Relaxed structures from a DFT study of the etch step (*O)SiF3 + H2O(g) → *OH + SiF3(OH)(g) (H2O breaking the last Si-O back bond; once the site has reacted with 2 HF) on α-cristobalite SiO2(101) with 4.9 NH2 per nm²

They can include metastable forms, forms that only their symmetry keeps from distorting, and reference structures, such as a clean host or a free molecule. Many lattices were held, and may come from another functional. Learned potentials proposed many of the starting structures, and made any amorphous part.

A slab (3 F, 26 H, 7 N, 57 O and 32 Si atoms), relaxed in r2SCAN+rVV10 with the first 40 atoms held:
125
Lattice="12.8567 0 0 -2.0524 12.6918 0 0 0 25" pbc="T T F"
H 7.08 2.814 6
H 3.353 5.987 6
H -0.375 9.16 6
H 8.755 12.333 6
H 1.73 0.184 6.474
H 10.859 3.357 6.474
H 7.132 6.53 6.474
H 3.405 9.703 6.474
O 5.86 1.102 7.332
O 2.133 4.275 7.332
O 11.262 7.448 7.332
O 7.535 10.621 7.332
Si 6.589 2.542 7.355
Si 2.862 5.715 7.355
Si -0.866 8.888 7.355
Si 8.264 12.061 7.355
Si 2.254 0.295 7.843
O 9.267 0.518 7.774
Si 11.383 3.467 7.843
O 5.539 3.691 7.774
Si 7.656 6.64 7.843
O 1.812 6.864 7.774
Si 3.929 9.813 7.843
O 10.941 10.037 7.774
O 0 2.816 7.898
O 9.129 5.989 7.898
O 5.402 9.162 7.898
O 1.675 12.335 7.898
Si 5.232 0.017 8.345
O 2.383 1.84 8.29
Si 1.505 3.19 8.345
O 11.512 5.013 8.29
Si 10.634 6.363 8.345
O 7.785 8.186 8.29
Si 6.907 9.536 8.345
O 4.058 11.358 8.29
O 7.806 2.577 8.414
O 4.078 5.75 8.414
O 0.351 8.923 8.414
O 9.481 12.096 8.414
Si 10.78 11.24 8.849
Si 9.1 1.715 8.855
O 10.406 2.67 8.869
Si 5.376 4.891 8.852
O 6.681 5.845 8.866
Si 1.649 8.065 8.85
O 2.957 9.017 8.867
O -0.774 12.194 8.865
O 5.277 0.644 9.832
O 1.563 3.853 9.811
O 10.656 7.015 9.823
O 6.915 10.178 9.826
O 8.888 1.12 10.349
O 5.172 4.313 10.347
O 1.443 7.491 10.347
O 10.584 10.666 10.347
O 1.741 11.633 11.186
Si 4.574 0.361 11.254
O 0.258 2.164 11.305
Si 0.989 3.604 11.292
O 9.301 5.354 11.321
Si 10.091 6.762 11.309
O 5.759 8.293 11.27
Si 6.306 9.814 11.269
O 3.521 1.549 11.576
O -0.063 4.775 11.647
O 9.071 7.952 11.719
O 11.036 0.661 11.822
Si 9.56 1.315 11.807
Si 5.773 4.379 11.848
Si 2.042 7.646 11.842
O 5.079 10.723 11.759
Si -1.686 10.837 11.846
H 5.038 11.69 11.818
O 7.269 3.784 11.887
O 3.525 7.01 11.912
O -0.245 10.132 11.987
O 9.682 2.877 12.206
Si 12.523 1.07 12.336
Si 8.77 4.21 12.344
O 2.145 9.196 12.295
O 7.531 9.98 12.345
Si 1.286 10.569 12.327
O -1.527 12.387 12.279
O 5.767 0.342 12.366
O 2.194 3.645 12.37
O 5.836 5.902 12.4
O 11.307 6.785 12.372
Si 5.055 7.316 12.357
Si 3.436 2.669 12.757
O 4.815 3.516 12.824
Si -0.251 5.907 12.799
Si 8.854 9.133 12.808
O 8.682 0.492 12.899
O 1.073 6.844 12.865
O 10.143 10.101 12.862
H 3.462 12.63 13.212
H 6.93 10.883 13.628
N 1.573 11.319 13.826
N -0.225 1.722 13.907
N 8.946 4.831 13.926
N 5.242 8.041 13.9
H -0.411 2.716 14.023
H 4.914 8.998 13.984
H 1.199 12.246 14.017
H 8.559 5.755 14.076
N 3.166 1.922 14.263
N -0.525 5.185 14.314
N 8.484 8.655 14.398
Si 8.336 0.563 14.484
H 7.564 8.242 14.528
O 6.631 11.267 14.491
H 2.195 1.854 14.554
F 8.052 2.16 14.618
H 11.358 5.066 14.577
H 12.222 1.207 14.676
H 8.637 4.204 14.66
H 4.901 7.508 14.691
H 1.615 10.768 14.67
F 6.889 0.109 14.976
H 3.777 2.141 15.036
H 9.186 8.22 14.979
H 0.056 5.42 15.103
H 7.28 10.96 15.137
F 9.52 0.553 15.569

A slab (3 F, 26 H, 7 N, 57 O and 32 Si atoms), relaxed in r2SCAN+rVV10 with the first 40 atoms held:
125
Lattice="12.8567 0 0 -2.0524 12.6918 0 0 0 25" pbc="T T F"
H 7.08 2.814 6
H 3.353 5.987 6
H -0.375 9.16 6
H 8.755 12.333 6
H 1.73 0.184 6.474
H 10.859 3.357 6.474
H 7.132 6.53 6.474
H 3.405 9.703 6.474
O 5.86 1.102 7.332
O 2.133 4.275 7.332
O 11.262 7.448 7.332
O 7.535 10.621 7.332
Si 6.589 2.542 7.355
Si 2.862 5.715 7.355
Si -0.866 8.888 7.355
Si 8.264 12.061 7.355
Si 2.254 0.295 7.843
O 9.267 0.518 7.774
Si 11.383 3.467 7.843
O 5.539 3.691 7.774
Si 7.656 6.64 7.843
O 1.812 6.864 7.774
Si 3.929 9.813 7.843
O 10.941 10.037 7.774
O 0 2.816 7.898
O 9.129 5.989 7.898
O 5.402 9.162 7.898
O 1.675 12.335 7.898
Si 5.232 0.017 8.345
O 2.383 1.84 8.29
Si 1.505 3.19 8.345
O 11.512 5.013 8.29
Si 10.634 6.363 8.345
O 7.785 8.186 8.29
Si 6.907 9.536 8.345
O 4.058 11.358 8.29
O 7.806 2.577 8.414
O 4.078 5.75 8.414
O 0.351 8.923 8.414
O 9.481 12.096 8.414
Si 1.651 8.065 8.849
Si 10.78 11.24 8.848
Si 9.101 1.716 8.851
O 10.407 2.674 8.869
Si 5.375 4.892 8.851
O 6.684 5.842 8.868
O 2.956 9.017 8.868
O -0.775 12.196 8.866
O 5.287 0.646 9.833
O 1.565 3.862 9.807
O 10.629 6.982 9.844
O 6.913 10.187 9.817
O 8.898 1.119 10.339
O 5.161 4.322 10.348
O 1.45 7.484 10.344
O 10.597 10.651 10.343
O 1.779 11.63 11.2
Si 4.604 0.365 11.266
O 0.317 2.138 11.301
Si 1.015 3.593 11.292
Si 10.108 6.696 11.343
O 5.774 8.306 11.266
Si 6.33 9.83 11.277
O 9.375 5.255 11.379
O 3.534 1.553 11.563
O -0.055 4.74 11.67
O 11.093 0.64 11.77
Si 9.579 1.203 11.801
Si 5.773 4.385 11.843
Si 2.069 7.632 11.832
O 9.059 7.846 11.804
Si -1.648 10.802 11.833
O 5.104 10.751 11.755
O 7.264 3.772 11.862
O 3.552 6.995 11.892
O -0.202 10.106 11.961
H 5.235 11.689 11.973
Si 12.57 1.036 12.315
O 9.612 2.745 12.307
Si 5.076 7.322 12.344
O 2.181 9.179 12.292
O 7.589 9.984 12.292
Si 1.323 10.553 12.323
O -1.488 12.348 12.281
O 5.757 0.388 12.413
O 2.227 3.659 12.358
Si 8.766 4.12 12.365
O 5.863 5.907 12.4
O 11.34 6.76 12.385
Si 3.455 2.665 12.747
O 8.743 0.253 12.826
O 4.827 3.524 12.834
Si -0.216 5.888 12.81
Si 8.865 9.126 12.777
O 10.194 10.035 12.842
O 1.11 6.821 12.858
H 7.228 12.249 13.234
H 3.484 12.549 13.193
N 1.595 11.287 13.834
N -0.181 1.673 13.894
N 5.247 8.059 13.888
H 4.914 9.019 13.935
H -0.412 2.654 14.033
N 8.892 4.706 13.972
H 1.231 12.217 14.027
N 3.165 1.907 14.248
H 8.387 5.563 14.164
N -0.476 5.189 14.338
N 8.456 8.75 14.415
H 2.179 1.805 14.479
H 7.557 8.27 14.49
H 11.418 5.087 14.637
H 12.312 1.118 14.657
H 8.682 4.032 14.699
H 4.861 7.547 14.672
H 1.627 10.727 14.672
H 8.001 10.329 14.911
H 9.154 8.295 14.991
F 5.045 11.246 14.993
H 3.688 2.225 15.051
H 0.143 5.393 15.106
O 7.698 11.282 15.069
Si 6.339 11.62 15.82
F 8.333 0.467 16.124
F 6.19 10.859 17.194

A slab (3 F, 26 H, 7 N, 57 O and 32 Si atoms), relaxed in r2SCAN+rVV10 with the first 40 atoms held:
125
Lattice="12.8567 0 0 -2.0524 12.6918 0 0 0 25" pbc="T T F"
H 7.08 2.814 6
H 3.353 5.987 6
H -0.375 9.16 6
H 8.755 12.333 6
H 1.73 0.184 6.474
H 10.859 3.357 6.474
H 7.132 6.53 6.474
H 3.405 9.703 6.474
O 5.86 1.102 7.332
O 2.133 4.275 7.332
O 11.262 7.448 7.332
O 7.535 10.621 7.332
Si 6.589 2.542 7.355
Si 2.862 5.715 7.355
Si -0.866 8.888 7.355
Si 8.264 12.061 7.355
Si 2.254 0.295 7.843
O 9.267 0.518 7.774
Si 11.383 3.467 7.843
O 5.539 3.691 7.774
Si 7.656 6.64 7.843
O 1.812 6.864 7.774
Si 3.929 9.813 7.843
O 10.941 10.037 7.774
O 0 2.816 7.898
O 9.129 5.989 7.898
O 5.402 9.162 7.898
O 1.675 12.335 7.898
Si 5.232 0.017 8.345
O 2.383 1.84 8.29
Si 1.505 3.19 8.345
O 11.512 5.013 8.29
Si 10.634 6.363 8.345
O 7.785 8.186 8.29
Si 6.907 9.536 8.345
O 4.058 11.358 8.29
O 7.806 2.577 8.414
O 4.078 5.75 8.414
O 0.351 8.923 8.414
O 9.481 12.096 8.414
Si 9.102 1.718 8.848
O 10.407 2.668 8.869
Si 5.377 4.893 8.851
O 6.679 5.85 8.865
Si 1.649 8.066 8.851
O 2.956 9.021 8.865
Si 10.781 11.238 8.857
O -0.771 12.192 8.863
O 5.286 0.648 9.834
O 1.529 3.846 9.814
O 10.648 7.005 9.822
O 6.954 10.159 9.83
O 8.877 1.114 10.34
O 5.181 4.313 10.344
O 1.444 7.508 10.351
O 10.593 10.685 10.363
H 5.328 11.859 11.112
Si 4.542 0.523 11.265
O 0.099 2.255 11.33
Si 0.889 3.666 11.281
Si 10.016 6.855 11.297
Si 6.347 9.878 11.29
O 1.778 11.77 11.342
O 9.126 5.504 11.354
O 5.596 8.457 11.366
O 3.456 1.71 11.456
O -0.116 4.893 11.573
O 9.06 8.119 11.602
O 5.21 11.025 11.586
Si 9.486 1.423 11.819
Si 5.714 4.451 11.867
Si 1.991 7.709 11.861
Si -1.718 10.912 11.875
O 10.916 0.711 11.995
O 7.195 3.815 12.007
O 3.459 7.05 11.998
O -0.254 10.256 12.047
O 9.643 3.005 12.066
H 6.494 1.087 12.316
O 5.806 5.994 12.341
O 2.119 9.271 12.267
O -1.603 12.479 12.254
Si 12.438 1.148 12.395
O 2.07 3.702 12.387
Si 8.716 4.304 12.358
O 11.21 6.835 12.383
Si 4.988 7.385 12.423
O 7.494 10.016 12.408
Si 1.282 10.654 12.411
O 5.634 0.668 12.459
Si 3.342 2.748 12.718
O 8.398 0.756 12.837
O 4.696 3.64 12.826
Si -0.326 5.976 12.772
Si 8.838 9.185 12.813
O 0.972 6.951 12.866
O 10.116 10.177 12.896
H 5.121 11.436 13.165
N -0.224 1.796 13.958
H -0.369 2.801 14.05
N 8.996 4.816 13.952
N 5.218 8.015 13.993
N 1.579 11.305 13.956
O 5.036 11.74 14.114
H 4.124 12.084 14.139
H 1.325 12.282 14.102
N 3.093 1.913 14.179
H 8.737 5.761 14.216
H 4.923 8.964 14.187
N -0.554 5.184 14.259
N 8.605 8.395 14.301
Si 8.4 0.471 14.462
H 2.124 1.841 14.479
H 11.331 5.04 14.521
H 7.63 8.292 14.569
H 12.131 1.331 14.705
H 8.843 4.155 14.703
F 9.459 1.664 14.847
H 4.971 7.421 14.774
H 1.348 10.756 14.772
H 3.719 2.088 14.951
F 7.257 11.984 15.022
H 0.01 5.448 15.052
H 9.158 8.7 15.089
F 7.214 1.085 15.343

A slab (3 F, 26 H, 7 N, 57 O and 32 Si atoms), relaxed in r2SCAN+rVV10 with the first 40 atoms held:
125
Lattice="12.8567 0 0 -2.0524 12.6918 0 0 0 25" pbc="T T F"
H 7.08 2.814 6
H 3.353 5.987 6
H -0.375 9.16 6
H 8.755 12.333 6
H 1.73 0.184 6.474
H 10.859 3.357 6.474
H 7.132 6.53 6.474
H 3.405 9.703 6.474
O 5.86 1.102 7.332
O 2.133 4.275 7.332
O 11.262 7.448 7.332
O 7.535 10.621 7.332
Si 6.589 2.542 7.355
Si 2.862 5.715 7.355
Si -0.866 8.888 7.355
Si 8.264 12.061 7.355
Si 2.254 0.295 7.843
O 9.267 0.518 7.774
Si 11.383 3.467 7.843
O 5.539 3.691 7.774
Si 7.656 6.64 7.843
O 1.812 6.864 7.774
Si 3.929 9.813 7.843
O 10.941 10.037 7.774
O 0 2.816 7.898
O 9.129 5.989 7.898
O 5.402 9.162 7.898
O 1.675 12.335 7.898
Si 5.232 0.017 8.345
O 2.383 1.84 8.29
Si 1.505 3.19 8.345
O 11.512 5.013 8.29
Si 10.634 6.363 8.345
O 7.785 8.186 8.29
Si 6.907 9.536 8.345
O 4.058 11.358 8.29
O 7.806 2.577 8.414
O 4.078 5.75 8.414
O 0.351 8.923 8.414
O 9.481 12.096 8.414
Si 5.378 4.894 8.849
Si 1.65 8.067 8.849
Si 9.099 1.713 8.861
O 10.406 2.666 8.87
O 6.679 5.851 8.866
O 2.956 9.02 8.866
Si 10.783 11.239 8.856
O -0.773 12.197 8.863
O 5.256 0.663 9.822
O 1.527 3.862 9.808
O 10.647 7.014 9.819
O 6.969 10.166 9.824
O 5.183 4.319 10.345
O 1.445 7.506 10.348
O 8.873 1.113 10.358
O 10.626 10.68 10.365
Si 4.51 0.565 11.247
H 5.387 11.974 11.175
O 0.113 2.291 11.344
Si 0.882 3.71 11.274
Si 10.015 6.858 11.293
Si 6.33 9.928 11.277
O 1.732 11.81 11.318
O 9.176 5.477 11.356
O 5.548 8.521 11.363
O 3.424 1.754 11.454
O 5.203 11.091 11.53
O -0.126 4.937 11.559
O 9.036 8.109 11.596
Si 9.473 1.39 11.85
Si 5.724 4.487 11.861
Si 1.99 7.727 11.855
Si -1.713 10.921 11.884
O 10.939 0.728 11.955
O 7.198 3.863 12.031
O 3.453 7.064 12.018
O 9.606 2.97 12.14
O -0.248 10.281 12.126
O 2.132 9.298 12.225
O -1.592 12.493 12.247
O 5.692 0.734 12.339
O 5.806 6.039 12.309
Si 12.445 1.163 12.38
O 2.069 3.78 12.378
Si 8.725 4.309 12.388
O 11.21 6.881 12.38
Si 4.983 7.425 12.416
O 7.479 10.031 12.4
Si 1.305 10.681 12.397
Si 3.332 2.817 12.692
O 4.694 3.687 12.826
Si -0.332 6.013 12.766
Si 8.82 9.191 12.795
O 8.501 0.621 12.896
O 0.964 6.99 12.87
O 10.098 10.186 12.88
H 5.04 11.459 13.077
H 5.51 1.128 13.199
N 1.718 11.317 13.939
N -0.201 1.786 13.952
N 9.01 4.875 13.964
N 5.231 8.05 13.985
H -0.369 2.783 14.082
O 4.949 11.664 14.055
H 1.425 12.278 14.119
N 3.149 1.945 14.154
N -0.563 5.205 14.246
H 8.781 5.84 14.181
H 5.018 9.023 14.169
H 3.981 11.741 14.176
N 8.594 8.41 14.289
H 2.176 1.734 14.377
Si 8.033 0.631 14.456
H 11.318 5.054 14.493
H 7.622 8.277 14.553
H 12.248 1.273 14.723
H 8.785 4.248 14.726
H 1.501 10.745 14.746
H 4.956 7.482 14.775
F 6.578 1.184 14.896
F 8.784 2.019 14.895
H 3.615 2.322 14.969
H -0.018 5.485 15.048
H 9.144 8.715 15.079
F 6.765 12.399 15.485

A slab (3 F, 26 H, 7 N, 57 O and 32 Si atoms), relaxed in r2SCAN+rVV10 with the first 40 atoms held:
125
Lattice="12.8567 0 0 -2.0524 12.6918 0 0 0 25" pbc="T T F"
H 7.08 2.814 6
H 3.353 5.987 6
H -0.375 9.16 6
H 8.755 12.333 6
H 1.73 0.184 6.474
H 10.859 3.357 6.474
H 7.132 6.53 6.474
H 3.405 9.703 6.474
O 5.86 1.102 7.332
O 2.133 4.275 7.332
O 11.262 7.448 7.332
O 7.535 10.621 7.332
Si 6.589 2.542 7.355
Si 2.862 5.715 7.355
Si -0.866 8.888 7.355
Si 8.264 12.061 7.355
Si 2.254 0.295 7.843
O 9.267 0.518 7.774
Si 11.383 3.467 7.843
O 5.539 3.691 7.774
Si 7.656 6.64 7.843
O 1.812 6.864 7.774
Si 3.929 9.813 7.843
O 10.941 10.037 7.774
O 0 2.816 7.898
O 9.129 5.989 7.898
O 5.402 9.162 7.898
O 1.675 12.335 7.898
Si 5.232 0.017 8.345
O 2.383 1.84 8.29
Si 1.505 3.19 8.345
O 11.512 5.013 8.29
Si 10.634 6.363 8.345
O 7.785 8.186 8.29
Si 6.907 9.536 8.345
O 4.058 11.358 8.29
O 7.806 2.577 8.414
O 4.078 5.75 8.414
O 0.351 8.923 8.414
O 9.481 12.096 8.414
Si 1.648 8.066 8.85
Si 9.101 1.716 8.854
O 10.407 2.669 8.868
Si 5.377 4.892 8.851
O 6.679 5.85 8.866
O 2.957 9.017 8.867
Si 10.78 11.239 8.852
O -0.773 12.193 8.865
O 5.27 0.626 9.842
O 1.549 3.861 9.808
O 10.664 7.024 9.815
O 6.948 10.161 9.834
O 8.887 1.123 10.35
O 5.186 4.309 10.345
O 1.435 7.5 10.347
O 10.577 10.672 10.351
Si 4.538 0.444 11.269
O 0.216 2.22 11.332
Si 0.949 3.658 11.287
O 9.206 5.448 11.313
Si 10.046 6.827 11.288
O 5.609 8.416 11.327
Si 6.314 9.863 11.279
O 1.71 11.714 11.278
H 5.24 11.873 11.395
O 3.483 1.653 11.515
O -0.094 4.848 11.602
O 9.054 8.061 11.621
O 5.147 10.942 11.642
Si 9.546 1.392 11.809
O 11.006 0.71 11.871
Si 5.76 4.427 11.854
Si 1.999 7.681 11.852
Si -1.713 10.864 11.856
O 7.246 3.816 11.969
O 3.47 7.02 11.96
O -0.27 10.16 12.009
O 9.684 2.969 12.124
Si 8.76 4.283 12.35
O 5.832 5.972 12.339
O 2.128 9.239 12.276
O -1.549 12.422 12.258
O 5.731 0.523 12.369
Si 12.506 1.106 12.356
O 2.149 3.722 12.372
O 11.242 6.824 12.373
Si 4.997 7.351 12.388
O 7.472 9.978 12.415
Si 1.255 10.606 12.374
Si 3.397 2.744 12.725
O 4.764 3.609 12.831
Si -0.307 5.951 12.781
Si 8.832 9.151 12.804
O 8.614 0.637 12.896
O 0.999 6.914 12.869
O 10.099 10.153 12.876
H 5.496 0.484 13.305
H 5.228 11.3 13.358
N -0.192 1.728 13.935
N 9.004 4.88 13.923
N 1.516 11.282 13.907
N 5.199 7.991 13.965
H 6.522 10.87 14.037
H -0.388 2.717 14.073
H 8.758 5.846 14.113
H 1.232 12.238 14.098
N 3.169 1.927 14.208
H 4.716 8.857 14.18
O 5.712 11.382 14.22
N -0.558 5.181 14.277
N 8.582 8.426 14.317
Si 8.297 0.6 14.488
H 2.192 1.772 14.45
H 11.322 5.037 14.52
H 7.623 8.268 14.604
H 12.275 1.192 14.701
H 8.756 4.269 14.69
H 5.044 7.339 14.724
H 1.463 10.713 14.738
F 8.696 2.131 14.877
F 6.773 0.736 14.959
H 3.685 2.262 15.01
H -0.012 5.463 15.077
H 9.195 8.617 15.093
F 7.332 12.621 15.452

A slab (3 F, 26 H, 7 N, 57 O and 32 Si atoms), relaxed in r2SCAN+rVV10 with the first 40 atoms held:
125
Lattice="12.8567 0 0 -2.0524 12.6918 0 0 0 25" pbc="T T F"
H 7.08 2.814 6
H 3.353 5.987 6
H -0.375 9.16 6
H 8.755 12.333 6
H 1.73 0.184 6.474
H 10.859 3.357 6.474
H 7.132 6.53 6.474
H 3.405 9.703 6.474
O 5.86 1.102 7.332
O 2.133 4.275 7.332
O 11.262 7.448 7.332
O 7.535 10.621 7.332
Si 6.589 2.542 7.355
Si 2.862 5.715 7.355
Si -0.866 8.888 7.355
Si 8.264 12.061 7.355
Si 2.254 0.295 7.843
O 9.267 0.518 7.774
Si 11.383 3.467 7.843
O 5.539 3.691 7.774
Si 7.656 6.64 7.843
O 1.812 6.864 7.774
Si 3.929 9.813 7.843
O 10.941 10.037 7.774
O 0 2.816 7.898
O 9.129 5.989 7.898
O 5.402 9.162 7.898
O 1.675 12.335 7.898
Si 5.232 0.017 8.345
O 2.383 1.84 8.29
Si 1.505 3.19 8.345
O 11.512 5.013 8.29
Si 10.634 6.363 8.345
O 7.785 8.186 8.29
Si 6.907 9.536 8.345
O 4.058 11.358 8.29
O 7.806 2.577 8.414
O 4.078 5.75 8.414
O 0.351 8.923 8.414
O 9.481 12.096 8.414
Si 9.102 1.72 8.842
Si 5.375 4.892 8.848
O 10.408 2.673 8.871
O 6.683 5.841 8.868
Si 1.652 8.064 8.852
O 2.954 9.019 8.866
Si 10.78 11.239 8.852
O -0.775 12.196 8.865
O 5.274 0.645 9.836
O 1.544 3.85 9.813
O 10.664 7.003 9.827
O 6.924 10.162 9.831
O 8.895 1.137 10.34
O 5.155 4.297 10.333
O 1.463 7.481 10.347
O 10.586 10.675 10.354
Si 4.528 0.394 11.242
O 1.677 11.674 11.179
O 0.193 2.2 11.325
Si 0.951 3.629 11.291
O 9.256 5.388 11.333
Si 10.062 6.794 11.305
O 5.695 8.346 11.305
Si 6.293 9.852 11.288
O 3.485 1.608 11.512
O -0.088 4.816 11.629
O 9.059 8.006 11.663
O 5.054 10.807 11.664
Si 9.537 1.352 11.798
Si 5.738 4.393 11.837
H 5.121 11.762 11.784
O 10.991 0.681 11.903
O 7.233 3.777 11.896
Si 2.035 7.665 11.852
Si -1.716 10.854 11.865
O 3.507 7.023 11.996
O -0.273 10.158 12.037
O 9.636 2.902 12.241
Si 8.722 4.245 12.343
O 2.13 9.227 12.259
Si 1.268 10.592 12.321
O -1.557 12.412 12.282
O 5.642 0.375 12.436
Si 12.499 1.093 12.366
O 2.151 3.668 12.375
O 5.826 5.918 12.353
O 11.257 6.796 12.394
Si 5.051 7.342 12.399
O 7.492 9.994 12.372
Si 3.4 2.689 12.729
O 8.557 0.563 12.848
O 4.776 3.542 12.819
Si -0.28 5.937 12.793
Si 8.811 9.157 12.789
O 1.029 6.89 12.864
O 10.103 10.127 12.873
H 3.296 12.472 13.154
N 1.618 11.332 13.817
N -0.206 1.741 13.935
N 8.877 4.85 13.935
N 5.324 7.979 13.953
H 1.204 12.232 14.049
H -0.386 2.735 14.063
H 8.548 5.8 14.067
H 5.268 8.973 14.146
N 3.133 1.906 14.221
N -0.532 5.189 14.304
Si 8.074 0.679 14.352
H 7.638 8.018 14.444
N 8.51 8.538 14.353
H 2.157 1.844 14.497
H 11.355 5.086 14.584
H 1.732 10.759 14.641
H 12.284 1.214 14.716
F 7.536 2.119 14.701
H 8.505 4.266 14.673
F 4.908 12.337 14.73
H 5.004 7.464 14.761
H 9.262 8.123 14.884
H 3.72 2.158 15.002
H 0.055 5.442 15.084
F 9.275 0.422 15.348
H 7.386 9.77 15.429
O 6.587 10.077 15.898
H 6.803 10.964 16.199

A slab (25 H, 7 N, 56 O and 31 Si atoms), relaxed in r2SCAN+rVV10 with the first 40 atoms held:
119
Lattice="12.8567 0 0 -2.0524 12.6918 0 0 0 25" pbc="T T F"
H 7.08 2.814 6
H 3.353 5.987 6
H -0.375 9.16 6
H 8.755 12.333 6
H 1.73 0.184 6.474
H 10.859 3.357 6.474
H 7.132 6.53 6.474
H 3.405 9.703 6.474
O 5.86 1.102 7.332
O 2.133 4.275 7.332
O 11.262 7.448 7.332
O 7.535 10.621 7.332
Si 6.589 2.542 7.355
Si 2.862 5.715 7.355
Si -0.866 8.888 7.355
Si 8.264 12.061 7.355
Si 2.254 0.295 7.843
O 9.267 0.518 7.774
Si 11.383 3.467 7.843
O 5.539 3.691 7.774
Si 7.656 6.64 7.843
O 1.812 6.864 7.774
Si 3.929 9.813 7.843
O 10.941 10.037 7.774
O 0 2.816 7.898
O 9.129 5.989 7.898
O 5.402 9.162 7.898
O 1.675 12.335 7.898
Si 5.232 0.017 8.345
O 2.383 1.84 8.29
Si 1.505 3.19 8.345
O 11.512 5.013 8.29
Si 10.634 6.363 8.345
O 7.785 8.186 8.29
Si 6.907 9.536 8.345
O 4.058 11.358 8.29
O 7.806 2.577 8.414
O 4.078 5.75 8.414
O 0.351 8.923 8.414
O 9.481 12.096 8.414
Si 9.106 1.722 8.845
Si 5.377 4.893 8.85
Si 1.649 8.066 8.847
O 10.409 2.676 8.865
O 6.682 5.845 8.868
O 2.955 9.017 8.869
Si 10.779 11.238 8.854
O -0.773 12.193 8.866
O 5.287 0.65 9.837
O 1.511 3.813 9.829
O 10.677 6.996 9.824
O 6.921 10.155 9.835
O 8.907 1.149 10.337
O 5.168 4.315 10.345
O 1.423 7.494 10.342
O 10.586 10.674 10.358
Si 4.545 0.426 11.246
O 1.73 11.69 11.22
O 0.055 2.198 11.338
Si 0.868 3.599 11.288
O 9.205 5.402 11.312
Si 10.039 6.789 11.285
O 5.62 8.382 11.278
Si 6.308 9.853 11.3
O 3.484 1.631 11.484
O -0.131 4.825 11.606
O 9.046 8.016 11.6
O 5.159 10.9 11.74
Si 1.985 7.666 11.846
Si 9.415 1.367 11.858
Si 5.701 4.431 11.866
Si -1.747 10.866 11.878
O 7.186 3.808 12.002
O 3.454 7.011 11.963
O 10.854 0.67 12.085
O -0.276 10.225 12.06
H 5.5 11.748 12.07
O 9.595 2.937 12.223
O 2.101 9.225 12.274
Si 1.272 10.612 12.344
O -1.656 12.427 12.295
Si 12.387 1.102 12.415
O 2.06 3.62 12.383
Si 8.705 4.282 12.368
O 5.784 5.963 12.374
O 11.22 6.794 12.39
Si 4.986 7.37 12.368
O 7.504 9.941 12.385
O 5.627 0.484 12.482
H 7.396 0.89 12.712
Si 3.349 2.692 12.715
O 8.334 0.641 12.833
O 4.692 3.597 12.822
Si -0.322 5.931 12.782
Si 8.824 9.102 12.788
O 0.985 6.892 12.861
O 10.109 10.086 12.885
H 3.331 12.526 13.168
N 1.643 11.342 13.848
N 8.925 4.926 13.932
N 5.184 8.076 13.916
N -0.21 1.767 13.968
H 4.907 9.048 13.993
H 1.246 12.26 14.049
H -0.37 2.767 14.082
H 8.746 5.92 14.067
N 3.096 1.874 14.195
N -0.561 5.165 14.288
N 8.583 8.312 14.283
H 2.113 1.81 14.455
H 11.317 5.057 14.544
H 7.607 8.233 14.555
H 8.569 4.399 14.719
H 4.821 7.559 14.707
H 1.63 10.765 14.677
H 12.257 1.269 14.758
H 3.662 2.144 14.986
H -0.006 5.46 15.077
H 9.158 8.58 15.067
